Relaxed structures from a DFT study of Sb on Al's site at the Al core of the 90° Shockley partial in AlSb (F-43m)

They can include metastable forms and reference structures, such as a clean host or a free molecule. Learned potentials proposed many of the starting structures, and made any amorphous part.

The defect in the dipole's cell (Al287Sb289, charge +1, net moment 1 μB), relaxed in r2SCAN:
576
Lattice="21.3824 -21.4636 0.0156 23.9224 21.4636 -0.0279 0 0 17.4789" pbc="T T T"
Sb 22.243 -18.34 0.022
Al 24.733 -17.43 0.027
Sb 17.067 -14.751 0.022
Sb 24.626 -14.757 0.014
Al 19.592 -13.854 0.022
Al 27.106 -13.812 0.012
Sb 11.96 -11.186 0.03
Sb 19.56 -11.172 0.015
Sb 27.079 -11.156 0.002
Al 22.085 -10.28 0.011
Sb 22.124 -7.6 0.01
Al 32.109 -6.783 0.017
Al 9.371 -6.696 0.027
Al 17.097 -6.7 0.004
Al 24.648 -6.699 0.003
Sb 32.147 -4.127 0.006
Sb 39.449 -4.09 0.012
Sb 9.274 -4.005 0.032
Sb 17.231 -4.02 -0.002
Sb 24.779 -4.02 0.001
Al 4.168 -3.128 0.024
Al 19.8 -3.127 0
Sb 20.172 -0.466 0
Al 39.07 0.403 0.003
Al 1.236 0.454 0.029
Sb 23.036 3.127 -0.003
Sb 38.582 3.074 0.025
Sb 8.283 3.153 -0.002
Sb 15.663 3.261 0.019
Al 25.577 4.036 -0.005
Al 41.098 4.029 0.007
Al 18.158 4.093 0.008
Sb 33.331 6.64 0.033
Sb 18.209 6.744 0.007
Sb 25.694 6.712 0
Al 20.713 7.626 -0.001
Al 28.233 7.593 0.006
Al 35.876 7.562 0.014
Sb 20.728 10.291 0.005
Sb 28.268 10.276 0.004
Al 15.722 11.135 0.024
Al 23.234 11.19 -0.003
Al 30.802 11.163 0.018
Sb 23.188 13.864 -0.003
Sb 30.77 13.853 0.004
Al 18.171 14.712 0.002
Al 25.698 14.756 -0.005
Sb 25.581 17.432 -0.012
Al 20.529 18.325 -0.005
Sb 3.797 -0.456 0.093
Al 8.575 0.482 0.093
Al 33.315 3.931 0.078
Sb 15.688 13.789 0.064
Al 34.644 -3.283 0.161
Al 15.125 0.673 0.312
Sb 35.054 -0.698 0.544
Al 12.785 0.706 1.447
Sb 13.334 -3.906 2.033
Al 13.261 -6.62 2.125
Sb 37.78 -0.559 2.112
Sb 31.308 -0.505 2.133
Al 26.477 0.462 2.106
Sb 11.957 3.19 2.09
Al 9.469 7.648 2.13
Sb 18.484 -18.328 2.208
Al 20.99 -17.423 2.209
Sb 20.87 -14.749 2.202
Sb 28.361 -14.71 2.176
Al 15.752 -13.897 2.208
Al 23.377 -13.853 2.199
Sb 15.75 -11.19 2.197
Sb 23.339 -11.179 2.192
Sb 30.83 -11.169 2.164
Al 18.289 -10.284 2.202
Al 25.845 -10.273 2.192
Al 33.352 -10.349 2.182
Al 10.695 -10.249 2.217
Sb 33.341 -7.707 2.181
Sb 18.332 -7.592 2.206
Sb 25.874 -7.603 2.188
Sb 10.708 -7.531 2.208
Al 20.875 -6.704 2.196
Al 28.387 -6.722 2.179
Sb 5.489 -4.004 2.214
Sb 21.011 -4.022 2.201
Sb 28.484 -4.048 2.177
Al 30.995 -3.181 2.186
Al 38.247 -3.173 2.207
Al 15.981 -3.072 2.162
Al 23.557 -3.112 2.182
Sb 23.911 -0.446 2.168
Al 19.053 0.451 2.217
Al 42.804 0.466 2.169
Sb 4.597 3.118 2.193
Sb 19.311 3.122 2.193
Sb 26.843 3.126 2.169
Al 37.197 3.87 2.211
Al 21.822 4.034 2.188
Al 29.426 3.989 2.175
Al 7.043 4.099 2.171
Al 14.403 4.178 2.161
Sb 37.137 6.599 2.192
Sb 21.932 6.707 2.185
Sb 29.51 6.681 2.183
Sb 14.463 6.811 2.189
Al 16.979 7.626 2.193
Al 24.448 7.615 2.184
Al 32.068 7.55 2.227
Sb 16.979 10.276 2.204
Sb 24.485 10.293 2.185
Sb 32.093 10.261 2.202
Al 19.475 11.177 2.189
Al 27.007 11.188 2.186
Sb 19.427 13.842 2.188
Sb 26.978 13.871 2.183
Al 21.92 14.748 2.182
Al 29.501 14.774 2.191
Sb 21.799 17.418 2.173
Al 24.286 18.328 2.172
Sb 23.948 21.001 2.175
Al 35.829 -6.82 2.283
Al 8.01 -3.058 2.257
Sb 16.555 -0.452 2.256
Al 5.09 0.465 2.263
Sb 34.548 3.01 2.302
Sb 35.8 -4.174 2.366
Sb 7.695 -0.381 2.435
Al 33.789 0.42 2.564
Sb 12.783 -0.419 3.944
Al 39.044 0.445 4.249
Sb 14.507 -7.526 4.347
Sb 32.097 -4.252 4.347
Al 12.152 -3.017 4.265
Sb 27.579 -0.457 4.337
Al 30.087 0.452 4.266
Sb 15.565 3.118 4.314
Al 10.731 4.143 4.291
Sb 10.727 6.791 4.295
Sb 22.25 -18.335 4.394
Al 24.742 -17.427 4.395
Sb 17.074 -14.752 4.387
Sb 24.627 -14.758 4.382
Al 19.598 -13.857 4.386
Al 27.12 -13.853 4.377
Sb 11.961 -11.194 4.394
Sb 19.566 -11.177 4.381
Sb 27.076 -11.191 4.371
Al 22.089 -10.284 4.377
Al 29.579 -10.318 4.355
Al 14.486 -10.24 4.371
Sb 29.576 -7.668 4.361
Sb 22.128 -7.608 4.375
Al 32.096 -6.884 4.363
Al 17.071 -6.664 4.387
Al 24.647 -6.701 4.371
Al 9.448 -6.559 4.395
Sb 39.482 -4.079 4.387
Sb 17.17 -3.973 4.396
Sb 24.772 -4.027 4.365
Sb 9.479 -3.821 4.4
Al 4.141 -3.138 4.388
Al 19.763 -3.107 4.381
Al 27.295 -3.128 4.359
Sb 3.779 -0.466 4.384
Sb 41.605 -0.455 4.35
Al 15.285 0.435 4.409
Al 1.252 0.462 4.368
Al 22.71 0.46 4.386
Sb 23.05 3.126 4.368
Sb 30.67 3.085 4.387
Sb 38.588 3.102 4.381
Sb 8.244 3.263 4.366
Al 18.07 4.019 4.365
Al 25.59 4.034 4.356
Al 41.111 4.031 4.362
Sb 33.328 6.623 4.436
Sb 18.177 6.69 4.373
Sb 25.708 6.716 4.362
Al 20.685 7.593 4.368
Al 28.246 7.609 4.362
Al 35.876 7.552 4.378
Al 13.222 7.66 4.369
Sb 13.214 10.301 4.371
Sb 20.714 10.263 4.368
Sb 28.293 10.301 4.365
Al 15.733 11.131 4.394
Al 23.219 11.174 4.37
Al 30.829 11.212 4.376
Sb 15.713 13.777 4.425
Sb 23.177 13.848 4.366
Sb 30.837 13.921 4.367
Al 18.186 14.72 4.381
Al 25.685 14.744 4.366
Sb 25.562 17.418 4.358
Al 20.557 18.337 4.362
Sb 20.15 -0.446 4.453
Al 33.304 3.91 4.487
Al 34.528 -3.304 4.553
Al 8.822 0.676 4.703
Sb 34.05 -0.681 5.068
Al 11.187 0.669 5.765
Sb 31.39 -0.663 6.295
Sb 11.925 3.172 6.436
Sb 30.835 -11.17 6.539
Al 28.378 -6.75 6.548
Al 13.253 -6.607 6.548
Sb 28.453 -4.088 6.547
Sb 13.313 -3.894 6.536
Al 30.97 -3.288 6.519
Sb 37.964 -0.494 6.472
Al 26.443 0.482 6.538
Al 42.844 0.47 6.52
Al 21.804 4.02 6.547
Al 29.389 4.028 6.543
Al 14.416 4.053 6.506
Sb 14.446 6.715 6.53
Al 9.48 7.639 6.494
Al 24.445 7.601 6.547
Sb 26.967 13.851 6.548
Al 29.488 14.749 6.546
Sb 21.813 17.42 6.546
Al 24.301 18.334 6.549
Sb 18.473 -18.331 6.581
Al 20.985 -17.428 6.581
Sb 20.864 -14.753 6.575
Sb 28.365 -14.708 6.574
Al 23.375 -13.859 6.569
Al 15.798 -13.843 6.569
Sb 15.769 -11.151 6.554
Sb 23.334 -11.185 6.565
Al 18.307 -10.271 6.563
Al 25.841 -10.285 6.555
Al 33.344 -10.314 6.569
Al 10.695 -10.249 6.576
Sb 33.339 -7.669 6.574
Sb 18.346 -7.59 6.556
Sb 25.864 -7.617 6.556
Sb 10.706 -7.533 6.573
Al 35.847 -6.832 6.623
Al 20.886 -6.704 6.558
Sb 5.465 -4.037 6.561
Sb 21.02 -4.028 6.552
Al 38.238 -3.175 6.559
Al 7.972 -3.073 6.561
Al 23.564 -3.117 6.552
Al 15.925 -3.04 6.599
Sb 23.92 -0.453 6.564
Sb 7.374 -0.449 6.647
Al 4.888 0.456 6.608
Al 18.838 0.458 6.62
Sb 4.599 3.13 6.565
Sb 19.278 3.113 6.553
Sb 26.823 3.142 6.55
Al 37.294 4.009 6.581
Al 7.059 4.099 6.57
Sb 21.924 6.698 6.551
Sb 29.496 6.71 6.556
Sb 37.195 6.697 6.564
Al 16.952 7.594 6.556
Al 32.049 7.583 6.589
Sb 16.97 10.252 6.574
Sb 24.481 10.279 6.551
Sb 32.086 10.284 6.566
Al 19.472 11.149 6.553
Al 27.003 11.171 6.551
Sb 19.439 13.812 6.55
Al 21.926 14.746 6.553
Sb 24.008 21.014 6.55
Sb 35.818 -4.183 6.682
Sb 34.754 3.075 6.679
Sb 16.222 -0.368 6.766
Al 35.514 0.487 6.959
Sb 11.146 -0.437 8.271
Al 11.791 -3.037 8.615
Al 39.161 0.439 8.633
Al 30.35 0.451 8.582
Al 10.747 4.122 8.616
Al 27.118 -13.811 8.743
Sb 27.092 -11.15 8.742
Al 14.494 -10.264 8.744
Al 22.087 -10.277 8.749
Al 29.602 -10.272 8.72
Sb 14.535 -7.563 8.714
Sb 22.125 -7.598 8.748
Sb 29.624 -7.608 8.734
Al 17.093 -6.696 8.744
Al 24.649 -6.697 8.741
Sb 32.198 -4.075 8.746
Sb 39.48 -4.122 8.724
Sb 17.225 -4.017 8.732
Sb 24.781 -4.019 8.738
Al 19.793 -3.126 8.74
Al 27.31 -3.111 8.724
Sb 20.158 -0.464 8.74
Sb 27.755 -0.452 8.651
Sb 41.673 -0.467 8.713
Al 22.689 0.465 8.726
Sb 8.31 3.13 8.718
Sb 23.032 3.128 8.736
Sb 30.703 3.109 8.699
Sb 15.644 3.266 8.727
Al 25.573 4.039 8.734
Al 41.113 4.038 8.745
Al 18.142 4.09 8.739
Sb 18.208 6.742 8.741
Sb 25.691 6.714 8.739
Sb 10.72 6.769 8.672
Al 13.227 7.618 8.707
Al 20.711 7.624 8.738
Al 28.23 7.595 8.745
Al 35.874 7.571 8.745
Sb 13.219 10.263 8.719
Sb 20.728 10.289 8.744
Sb 28.267 10.277 8.743
Al 23.234 11.186 8.738
Sb 23.19 13.86 8.739
Sb 30.771 13.854 8.739
Al 18.188 14.683 8.73
Al 25.7 14.753 8.736
Sb 25.585 17.429 8.734
Al 20.552 18.316 8.731
Sb 22.252 -18.336 8.769
Al 24.742 -17.426 8.76
Sb 24.635 -14.752 8.755
Sb 17.07 -14.744 8.761
Al 19.597 -13.85 8.76
Sb 11.959 -11.179 8.766
Sb 19.562 -11.168 8.754
Al 9.369 -6.683 8.758
Al 32.138 -6.748 8.752
Sb 9.279 -3.999 8.754
Al 4.173 -3.13 8.76
Sb 3.804 -0.459 8.847
Al 1.256 0.459 8.798
Al 8.668 0.451 8.771
Sb 38.593 3.084 8.763
Al 33.315 3.938 8.806
Sb 33.331 6.645 8.767
Al 15.725 11.131 8.758
Al 30.8 11.166 8.754
Sb 15.697 13.785 8.798
Al 34.723 -3.278 8.92
Al 15.123 0.678 9.051
Sb 35.262 -0.668 9.42
Al 12.723 0.702 10.07
Sb 37.884 -0.66 10.697
Sb 13.324 -3.88 10.756
Sb 31.325 -0.499 10.839
Al 26.478 0.465 10.842
Sb 11.957 3.19 10.781
Al 9.467 7.653 10.841
Sb 20.87 -14.746 10.941
Sb 28.365 -14.72 10.913
Al 15.752 -13.892 10.945
Al 23.379 -13.85 10.934
Sb 15.749 -11.186 10.935
Sb 23.342 -11.176 10.93
Sb 30.828 -11.166 10.902
Al 33.351 -10.353 10.915
Al 18.289 -10.283 10.94
Al 25.848 -10.27 10.927
Sb 33.338 -7.71 10.92
Sb 18.332 -7.592 10.943
Sb 25.88 -7.6 10.924
Sb 10.709 -7.526 10.94
Al 20.876 -6.703 10.934
Al 28.393 -6.717 10.915
Al 13.259 -6.605 10.868
Sb 21.011 -4.022 10.936
Sb 28.492 -4.042 10.91
Al 38.262 -3.301 10.931
Al 31.005 -3.175 10.924
Al 15.982 -3.081 10.902
Al 23.557 -3.111 10.919
Sb 23.912 -0.445 10.904
Al 42.794 0.473 10.922
Sb 4.605 3.119 10.932
Sb 19.306 3.122 10.925
Sb 26.842 3.128 10.906
Al 37.185 3.887 10.939
Al 21.819 4.035 10.926
Al 29.426 3.99 10.913
Al 7.055 4.085 10.86
Al 14.403 4.176 10.875
Sb 37.134 6.61 10.925
Sb 21.929 6.709 10.926
Sb 29.51 6.682 10.921
Sb 14.461 6.808 10.916
Al 16.978 7.621 10.926
Al 24.447 7.614 10.926
Sb 16.979 10.272 10.941
Sb 24.484 10.292 10.927
Sb 32.093 10.266 10.937
Al 19.476 11.171 10.93
Al 27.007 11.186 10.927
Sb 19.428 13.836 10.934
Sb 26.978 13.869 10.926
Al 21.922 14.743 10.925
Al 29.503 14.77 10.927
Sb 21.799 17.414 10.921
Al 24.287 18.326 10.915
Sb 23.937 20.999 10.928
Sb 18.488 -18.323 10.95
Al 20.997 -17.418 10.95
Al 10.696 -10.245 10.954
Al 35.835 -6.859 11.025
Sb 5.489 -4.007 10.954
Al 8.015 -3.079 10.976
Sb 16.546 -0.457 10.995
Al 5.092 0.467 11.004
Al 19.05 0.451 10.963
Sb 34.536 3.034 11.042
Al 32.066 7.556 10.961
Sb 35.799 -4.214 11.133
Sb 7.712 -0.394 11.111
Al 33.786 0.446 11.322
Sb 12.835 -0.473 12.604
Al 10.732 4.178 12.936
Al 12.125 -3.075 13.013
Sb 41.487 -0.462 13.042
Al 30.11 0.445 12.998
Al 38.893 0.445 13.025
Sb 15.572 3.127 13.035
Sb 10.719 6.816 13.026
Sb 22.253 -18.335 13.134
Al 24.743 -17.422 13.129
Sb 17.065 -14.759 13.124
Sb 24.623 -14.756 13.121
Al 19.592 -13.861 13.124
Al 27.116 -13.853 13.107
Sb 11.961 -11.192 13.132
Sb 19.563 -11.181 13.118
Sb 27.073 -11.191 13.108
Al 22.087 -10.287 13.115
Al 29.577 -10.319 13.093
Al 14.486 -10.24 13.11
Sb 29.572 -7.669 13.1
Sb 22.128 -7.61 13.111
Sb 14.509 -7.523 13.084
Al 32.093 -6.889 13.104
Al 17.075 -6.668 13.127
Al 24.647 -6.701 13.106
Al 9.447 -6.585 13.134
Sb 32.087 -4.258 13.086
Sb 17.177 -3.977 13.134
Sb 24.774 -4.027 13.099
Sb 9.461 -3.842 13.134
Al 4.141 -3.142 13.126
Al 19.771 -3.108 13.12
Al 27.296 -3.125 13.091
Sb 3.776 -0.468 13.122
Sb 27.594 -0.455 13.065
Al 1.24 0.461 13.116
Al 22.719 0.46 13.125
Sb 23.05 3.127 13.106
Sb 30.67 3.084 13.124
Sb 38.561 3.109 13.109
Sb 8.248 3.305 13.109
Al 18.087 4.021 13.104
Al 25.592 4.033 13.096
Al 41.101 4.025 13.097
Sb 18.175 6.691 13.112
Sb 25.709 6.714 13.103
Al 20.685 7.595 13.11
Al 28.248 7.605 13.103
Al 35.874 7.555 13.119
Al 13.227 7.655 13.096
Sb 13.212 10.296 13.108
Sb 20.712 10.265 13.113
Sb 28.293 10.297 13.106
Al 15.734 11.116 13.134
Al 23.219 11.173 13.112
Al 30.83 11.205 13.116
Sb 23.175 13.848 13.111
Sb 30.833 13.915 13.106
Al 18.182 14.705 13.129
Al 25.684 14.743 13.107
Sb 25.559 17.418 13.102
Al 20.538 18.334 13.098
Sb 39.469 -4.091 13.159
Sb 20.157 -0.447 13.192
Al 15.327 0.456 13.165
Al 33.294 3.931 13.231
Sb 33.323 6.638 13.172
Sb 15.711 13.759 13.175
Al 34.515 -3.31 13.304
Al 8.614 0.71 13.4
Sb 34.009 -0.686 13.774
Sb 11.171 0.688 14.576
Sb 31.377 -0.678 15.047
Al 42.749 0.455 15.247
Sb 11.92 3.364 15.171
Al 9.472 7.639 15.237
Sb 18.458 -18.336 15.315
Al 20.974 -17.434 15.316
Sb 20.856 -14.758 15.313
Sb 28.355 -14.696 15.312
Al 23.367 -13.863 15.309
Al 15.795 -13.849 15.31
Sb 15.769 -11.157 15.291
Sb 23.328 -11.189 15.304
Sb 30.83 -11.174 15.279
Al 10.698 -10.258 15.319
Al 18.307 -10.275 15.302
Al 25.834 -10.288 15.292
Al 33.341 -10.324 15.308
Sb 33.328 -7.681 15.315
Sb 18.349 -7.593 15.295
Sb 25.856 -7.621 15.293
Sb 10.707 -7.539 15.317
Al 28.369 -6.757 15.287
Al 20.89 -6.706 15.296
Al 13.257 -6.625 15.292
Sb 28.436 -4.093 15.283
Sb 5.459 -4.043 15.303
Sb 21.026 -4.03 15.29
Sb 13.328 -3.902 15.271
Al 30.952 -3.306 15.262
Al 38.199 -3.168 15.321
Al 7.976 -3.114 15.305
Al 23.57 -3.118 15.289
Al 15.947 -3.044 15.34
Sb 23.934 -0.455 15.299
Sb 37.877 -0.491 15.266
Al 4.879 0.461 15.339
Al 26.461 0.478 15.275
Sb 4.595 3.133 15.303
Sb 19.283 3.114 15.296
Sb 26.826 3.139 15.29
Al 21.811 4.021 15.287
Al 29.392 4.022 15.287
Al 37.278 4.005 15.332
Al 7.044 4.119 15.327
Al 14.508 4.051 15.262
Sb 14.434 6.714 15.272
Sb 21.926 6.698 15.292
Sb 29.498 6.705 15.296
Sb 37.192 6.694 15.303
Al 16.954 7.587 15.3
Al 24.447 7.6 15.288
Al 32.05 7.582 15.335
Sb 16.965 10.246 15.32
Sb 24.482 10.279 15.292
Sb 32.086 10.283 15.309
Al 19.467 11.152 15.299
Al 27.005 11.169 15.291
Sb 19.429 13.817 15.306
Sb 26.967 13.85 15.288
Al 29.49 14.741 15.288
Al 21.915 14.751 15.293
Sb 21.795 17.428 15.288
Al 24.285 18.337 15.285
Sb 23.942 21.013 15.269
Al 35.835 -6.842 15.365
Sb 35.79 -4.199 15.429
Sb 7.381 -0.475 15.411
Al 18.855 0.458 15.362
Sb 34.734 3.091 15.41
Sb 16.236 -0.371 15.513
Al 35.399 0.488 15.688
Sb 11.081 -0.472 17.223
Al 30.361 0.443 17.342
Al 11.816 -3.123 17.367
Sb 27.76 -0.455 17.397
Sb 30.704 3.103 17.444
Sb 10.716 6.778 17.417
Al 14.497 -10.275 17.482
Al 29.589 -10.29 17.465
Sb 14.542 -7.576 17.454
Sb 29.599 -7.633 17.474
Al 27.309 -3.114 17.468
Sb 41.612 -0.464 17.462
Al 22.701 0.462 17.462
Al 10.718 4.133 17.452
Al 13.229 7.616 17.463
Sb 13.216 10.262 17.46
